DFT results

Formula	System	Functional	Remark	Result
a-In–Ga–Zn–O with cation ratio In:Ga:Zn = 1:3:6	Zn atom (bonded to 4 O; 2.64 Å from the defect) at interstitial H (charge -1; as a hydroxyl; nearest metals Zn at 2.4 Å, Ga at 2.4 Å, Zn at 2.5 Å, Zn at 2.6 Å and Ga at 2.6 Å)	r2SCAN	not checked against measurements; a learned potential made the glass; metals trap two of the electrons, and in HSE06 such forms are almost never as stable as charge +1; includes a lasting rearrangement of the glass; without the cell's charged background, about 0.2 eV higher per unit of positive charge; with the core hole its sign may differ	initial-state Zn 1s core-level shift (CLS) from the mean Zn binding energy in the defect-free film 0.32 eV; initial-state Zn 1s core-level shift (CLS) from the same atom's binding energy in the pristine structure 0.09 eV
Si₀.₅Ge₀.₅(100) with Si–Ge dimers carrying OH on Si and H on Ge, on alternate sides of the row	etch step (*GeH)(*Si)2Si(OH) + HCl(g) → (*GeH)(*Si)SiCl(OH) + *SiH (HCl breaking the Si-Si back bond), one Si whose initial neighbour distances are O 1.66, Si 2.35, Si 2.37, Ge 2.47 Å, in a 1.22 nm² cell	r2SCAN+rVV10	one random arrangement of the alloy	r(Si-Cl) at the TS, bond formed 2.79 Å; r(Si-H) at the TS, bond formed 1.73 Å; chlorine-hydrogen distance in the transition-state geometry, for the bond that breaks 1.78 Å; Si···Si separation in the transition state, a bond that is broken 2.70 Å; lower bound for the TS imaginary mode (magnitude) 517 1/cm
Si₃N₄/GaN structure with polar interfaces	N atom (bonded to 3 Si at 1.69 to 1.83 Å; 2.6 Å from the defect's centre; 5.1 Å into the amorphous Si3N4 from the interface at the Ga face (0001) of GaN) at an N dangling bond (backed by two Si) (charge 0; spin moment 1 μB; 3.3 Å into the amorphous Si3N4 from the interface at the Ga face (0001) of GaN) in a stack	HSE06 ΔSCF	atoms' shifts narrowly missed their lab check; one small model of the interface; the mean of any spin-split line; includes this model's interface dipole	N 1s XPS peak shift towards higher binding energy from the mean peak position inside defect-free GaN 0.07 eV
4H-silicon carbide	(Fᵢ + Cl_C) complex, hexagonal C site, spin moment 1 μB in charge state +1 and 0 μB in charge state 0	HSE06	other motions may carry the capture; such barriers missed their lab check, and real ones can be far lower	Marcus barrier for electron capture in charge state +1 0.06 eV
O vacancy with added F near the amorphous La₂O₃/amorphous SiO₂ interface	3.1 Å into the a-La₂O₃ from interface 1	HSE06	one site in one model; a lower structure may be missing; not checked against measurements	reaction energy for defect passivation using F₂ molecules as source or sink of atoms, Fermi level at the middle of the amorphous La₂O₃ band gap (exothermic negative) -4.75 eV; passivation reaction energy with HF as source and 1/2 H₂ as by-product, E_F at mid-gap of amorphous La₂O₃ (negative if exothermic) -1.85 eV
Hf₀.₅Zr₀.₅O₂ (polar orthorhombic Pca2₁) doped with Ba on 3.12% of the cation sublattice and charge-balanced by vacancies on 1.56% of O sites	coherent with the (001) plane of the polar phase at -3% biaxial strain, in its own most stable orientation, one SQS supercell (Zr₁₆Hf₁₅BaO₆₃)	r2SCAN+rVV10	not checked against measurements	shortest pseudocubic lattice parameter 4.891 Å; intermediate-length cell edge in the pseudocubic setting 5.114 Å; max(a_pc, b_pc, c_pc) 5.326 Å
clean (110) facet of RuAl	ordered monolayer of the thiol C11H25NS (R-SH → RS* + ½ H2, R = 11-aminoundecyl), surface density 3.19 molecules per nm², 2 in each cell	rev-vdW-DF2	this kind of calculation missed its lab check; r2SCAN+rVV10's magnetism here may be an artefact; such tilts were far too large	average tail tilt angle from the surface normal 56.5 °
InAlP2 (P-4m2) with Mg on 3.12% of the In sites (3.4×10²⁰ cm⁻³)	ordered alloy, periodic array of neutral dopants, at the undoped r2SCAN lattice	r2SCAN	the same calculation in HSE06 missed its lab check	spin-orbit correction to the optical mass of the rigid-band host at equal hole concentration 3 %